* Si–Ge bond breaking mediated by two HF in the SiGe model compound SiH2(GeH3)-GeH3 in water, direct reaction with 1 M pre-associated etchant without forming an adduct, 3 extra explicit solvent waters: LC-ωPBE-D3(BJ)/SMD//B3LYP-D4 (remark: this method missed its lab check) Gibbs energy of the reactant complex relative to the separated reactants (25 °C) 27.7 kJ/mol, Gibbs energy of the transition state relative to the separated reactants (Si-F forms, Si-Ge breaks and 5 H transfers, 25 °C) 123.8 kJ/mol, Gibbs energy of the product complex relative to the separated reactants (25 °C) -23.3 kJ/mol
* monoclinic HfO2 (space group P21/c), Mn on Hf's site, charge +2, spin 5/2, about C1 symmetry, nucleus: O with 1 Mn at 1.83 Å and 2 Hf at 2.12 to 2.17 Å, 1.83 Å from the atom with the most spin: HSE06 isotropic ¹⁷O hyperfine coupling a -2.07 MHz, axial ¹⁷O hyperfine coupling b (A∥ = a + 2b) -4.02 MHz, quadrupole coupling eQVzz/h of ¹⁷O -4.33 MHz, field-gradient asymmetry η 0.20, net spin on the atom (in its Voronoi cell) 0.094 electrons, net s spin on the atom (in its PAW sphere) 0.001 electrons
* H-containing amorphous SiOCN (11 at.% H, simulated as Si40O40N18C10H14), reaction Si-O + H2 → Si-H + H-O of one molecule with one Si-O bond, single site chosen for a low-energy transition state: bond length 1.67 Å, Si under attack with 3 O and 1 C neighbors, departing O with 2 Si neighbors and a bond angle of 158°: r²SCAN+rVV10 (remark: this method missed its lab check on reaction energies; the glass is a bond-switching model) reaction energy (from the free gas and the empty glass, negative if favourable) 0.93 eV
* neutral H atom interacting with a neutral Ca atom in vacuum, lowest-energy spin-unrestricted solution found: scalar-relativistic CCSD(T) (remark: unlike r2SCAN's) net number of unpaired spins (0.125 Å apart) 1
* CH2CHCHCH adsorbed on Mo(110): RPBE//rev-vdW-DF2 (remark: the same calculation in rev-vdW-DF2 missed its lab check) formation energy (against CH4(g) and H2(g)) 3.77 eV
* an O vacancy holding one H in amorphous In-Ga-Zn oxide (In:Ga:Zn = 3:1:2), charge -1, with H bonded to In at 1.77 Å, and 2.59 Å from the nearest O: r²SCAN (remark: a learned potential made the glass; this method's wavenumbers just missed their lab check) highest harmonic wavenumber of H 1657 cm-1, Bader charge of H -0.43 e
* unpassivated TiN(100) surface, reaction Ru(dmbd)(CO)3 → Ru(dmbd)(CO)2* + CO* (dissociative adsorption; dmbd = 2,3-dimethylbutadiene), in-plane supercell area 1.16 nm²: r²SCAN+rVV10 (remark: a further reaction gives a lower product) zero-point correction to the reaction energy (from the separated reactants to the product) -0.04 eV
* gaseous RhOI, name: iodooxorhodium: binary-encounter-Bethe (BEB) theory on Hartree-Fock orbitals with an ωB97M-V threshold (remark: not checked against measurements; its ionization threshold is unsure; Hartree-Fock's electronic state may differ from DFT's) total electron-impact ionization cross section at 70 eV 11.1 Å², total electron-impact ionization cross section at 100 eV 10.6 Å², total electron-impact ionization cross section at 200 eV 8.45 Å², total electron-impact ionization cross section at 500 eV 5.02 Å², total electron-impact ionization cross section at 1000 eV 3.06 Å²
* clean (110) surface of tungsten in comparison with amorphous SiO2 bearing 4.1 OH per square nanometer, initial uptake of W(CO)6 with no inhibitor, P_prec = 10 Pa: transition-state theory on r²SCAN+rVV10 (no better than guessing on published processes) (remark: this method missed its lab check on sticking probabilities; first steps on ideal surfaces, not a film's selectivity; one patch of a glass that a learned potential made; the slab has a lower form; this approach missed its lab check on selectivity; uptake on W(110) may be too high) log10 of the uptake rate on W(110) over that on SiO2 (150 °C) 12.5, log10 of the uptake rate on W(110) over that on SiO2 (250 °C) 11.0, log10 of the uptake rate on W(110) over that on SiO2 (350 °C) 9.9
* wurtzite Al0.67Sc0.33N with Zn on 4.17% of the cation sites and Ti on 4.17% of the cation sites, stress-free, one quasi-random Al28Sc16Ti2Zn2N48 cell, single domain: r²SCAN (remark: the same calculation in r2SCAN+rVV10 missed its lab check) piezoelectric constant d33 24.4 pm/V, piezoelectric constant d31 -8.7 pm/V, piezoelectric constant d15 -2.2 pm/V, piezoelectric constant d33,f of a clamped film (along c) 12.90 pm/V
* the gas-phase dissociative ionization e⁻ + SiF4(NHMe2) → SiF3(NHMe2)⁺ + F + 2 e⁻: B2GP-PLYP-D3(BJ)//ωB97X-D3(BJ) (remark: not checked against measurements) thermochemical threshold energy at 0 K 11.73 eV
* (0001) surface of β-Si3N4 bearing 6.0 NH2 and 6.0 NH per square nanometer, band of the antisymmetric Si-N stretch of N bonded to Hf and two Si (one mode per cell) at the reacting site after the step N-H* + Hf(OMe)4 → N-Hf(OMe)3* + MeOH, 1.5 nm² per periodic cell: r²SCAN+rVV10 (remark: such values missed their lab check in r2SCAN+rVV10; the product may have lower forms) harmonic wavenumber 1081 cm-1, harmonic wavenumber with D in place of H 1082 cm-1